## V6SnSb in Pm-3, no. 200
r2SCAN meta-GGA results
phonon-limited resistivity at 300 K: 100.0 μΩ cm

## rock-salt PaAs
PBEsol + spin-orbit coupling results
phonon-limited resistivity at 300 K: 14.0 μΩ cm

## CoPt8 in I4/mmm, no. 139
GGA-PBEsol results
phonon-limited resistivity at 300 K: 9.9 μΩ cm

## Pt2Te3 in R-3m, no. 166
r2SCAN meta-GGA results
phonon-limited resistivity at 300 K: 27.0 μΩ cm